Ga2O3, (100) film, about 12 Å thick by RPBE → ionization energy 7.02 eV
KAgTe in P4/nmm, (100) surface, 7.1 Å film by r2SCAN+D4 → ionization energy 3.80 eV
HfZrO4(010) surface in Pc, thickness t = 15.9 Å by PBEsol → ionization energy 7.14 eV
SnGeO4 in I41md, (110) surface, 6.9 Å film by PBE → ionization energy 8.06 eV
LiAgF4(001) surface in P2_1/c, thickness t = 4.0 Å by PBEsol → ionization energy 8.21 eV
Mg4SSe3 in P-6m2, (11-20) surface, 11.1 Å film by revTPSS → ionization energy 5.40 eV
scheelite ZrGeO4(001) surface, thickness t = 10.5 Å by HSE06 → ionization energy 8.73 eV
B2AsSb(11-20) surface in R3m, thickness t = 3.5 Å by PBE → ionization energy 5.11 eV